Simulation summary

crystal, space group, case, theory, remark, principal ²⁷Al hyperfine value (smallest in size) [MHz], principal ²⁷Al hyperfine value (middle in size) [MHz], principal ²⁷Al hyperfine value (largest in size) [MHz]
α-Al2O3, R-3c, "Hf on Al's site next to Zr on Al's site, charge -1, spin 1/2, about C1 symmetry, nucleus: Al with 6 O at 1.82 to 1.99 Å, 3.23 Å from the atom with the most spin", HSE06 hybrid DFT, the isotropic part lacks core polarization, 17.8, 18.1, 19.2
aluminium nitride, -, "complex formed by C replacing N and Hf replacing Al, charge -1, spin 1/2, about Cs symmetry, nucleus: Al with 4 N at 1.85 to 1.91 Å, 5.29 Å from the atom with the most spin", HSE06 hybrid DFT, the isotropic part lacks core polarization, 30.7, 31.1, 35.6